DFT results

With DFT-PBEsol, we obtain for O substituting for F (site 5 of 5) in AgSeF5 [Cc] (1 in 20) (remark: doubtful) a net magnetic moment of the simulation cell (spin only) of 0.334 Bohr magnetons and a highest spin magnetic moment among all atomic sites of 0.145 Bohr magnetons.
With DFT-PBEsol, we obtain for Cd incorporated on the Fe sublattice (next to 8 Fe) in gupeiite (triiron silicide) (1 in 24) (remark: doubtful) a net magnetic moment of the simulation cell (spin only) of 32.51 Bohr magnetons.
Calculations on Hg incorporated on the Zn sublattice in FeO$_{3}$Zn [R$\bar{3}$, no. 148] (1 in 8) with DFT-r2SCAN yield a net magnetic moment of the simulation cell (spin only) of 31.97 Bohr magnetons.
Calculations on Ta incorporated on the W sublattice in WN$_{2}$ (tungsten dinitride) [Fd$\bar{3}$m, no. 227] (1 in 8) with DFT-r2SCAN (remark: doubtful) yield a net magnetic moment of the simulation cell (spin only) of 0.184 Bohr magnetons and a highest spin magnetic moment among all atomic sites of 0.019 Bohr magnetons.
Calculations on Al incorporated on the Cu sublattice in a sheet of CrCu$_{2}$Se$_{4}$ (1 in 8) with DFT-r2SCAN yield a net magnetic moment of the simulation cell (spin only) of 2 Bohr magnetons and a highest spin magnetic moment among all atomic sites of 1.530 Bohr magnetons.
With DFT-r2SCAN, we obtain for a neutral Rb vacancy (next to 8 Rb and 6 Sb) in Rb5AgSb2 [R-3m] (32-atom cell) a net magnetic moment of the simulation cell (spin only) of 0.998 Bohr magnetons and a highest spin magnetic moment among all atomic sites of 0.051 Bohr magnetons.
With r2SCAN+D3(BJ), we obtain for Rh incorporated on the Ag sublattice in chalcopyrite silver indium telluride (1 in 10) a net magnetic moment of the simulation cell (spin only) of 2 Bohr magnetons and a highest spin magnetic moment among all atomic sites of 1.091 Bohr magnetons.
Calculations on Ge substituting for Fe in fcc Fe [Fm-3m] (1 in 27) with DFT-HSE06 (remark: doubtful) yield a net magnetic moment of the simulation cell (spin only) of 78.89 Bohr magnetons.
Calculations on Li incorporated on the Zr sublattice in cubic barium zirconate [Pm$\bar{3}$m, no. 221] (1 in 8) with DFT-PBEsol (remark: doubtful: the moment doesn't fit the electron count, so bands are partly filled on this k-mesh) yield a net magnetic moment of the simulation cell (spin only) of 2.347 Bohr magnetons and a highest spin magnetic moment among all atomic sites of 0.308 Bohr magnetons.
With TASK, we obtain for Sn incorporated on the Cu sublattice in Cu$_{2}$S$_{3}$Si [Cmc2$_{1}$, no. 36] (1 in 12) a net magnetic moment of the simulation cell (spin only) of 0.993 Bohr magnetons and a highest spin magnetic moment among all atomic sites of 0.242 Bohr magnetons.
With DFT-r2SCAN, we obtain for Ru substituting for Ir in FeIr4Co3 [C2/m] (1 in 16) (remark: doubtful: the cells may be in different spin or electronic states, so their differences needn't come from the stated change) a net magnetic moment of the simulation cell (spin only) of 38.58 Bohr magnetons.
Calculations on neutral H at an interstitial site in simple hexagonal graphite (carbon) (72-atom cell) with r2SCAN+rVV10 yield a net magnetic moment of the simulation cell (spin only) of 0.999 Bohr magnetons and a highest spin magnetic moment among all atomic sites of 0.373 Bohr magnetons.
With TASK, we obtain for Mn substituting for Al in AlN [F-43m] (1 in 27) a net magnetic moment of the simulation cell (spin only) of 4 Bohr magnetons and a highest spin magnetic moment among all atomic sites of 3.801 Bohr magnetons.
Calculations on a neutral Se-on-Au antisite in LiLa2AuO2Se2 [P-4m2] (32-atom cell) with DFT-PBEsol yield a net magnetic moment of the simulation cell (spin only) of 0.999 Bohr magnetons and a highest spin magnetic moment among all atomic sites of 0.234 Bohr magnetons.
Calculations on Cd incorporated on the Li sublattice (3-fold site) in anticotunnite lithium oxide (1 in 32) with r2SCAN+rVV10 yield a net magnetic moment of the simulation cell (spin only) of 1 Bohr magnetons and a highest spin magnetic moment among all atomic sites of 0.164 Bohr magnetons.
With DFT (LDA), we obtain for a neutral Cl monovacancy in Br$_{4}$Cl$_{2}$PdRb$_{2}$ [I4/mmm, no. 139] (36-atom cell) a net magnetic moment of the simulation cell (spin only) of 0.983 Bohr magnetons and a highest spin magnetic moment among all atomic sites of 0.411 Bohr magnetons.